We ran HSE06+D3 on GaIn$_3$Te$_2$Se$_2$ (Pm, No. 6) and found that its energy of mixing from In3GaSe4 and In3GaTe4 in the R3m structure is 9.913 meV/atom.